Simulation summary

HfSeTe, neutral V_Se in a sheet, 36-site supercell, all Δμ = 0 relative to the elemental phases by PET-MAD-S 1.6 (machine-learned potential) => ΔEf 3.38 eV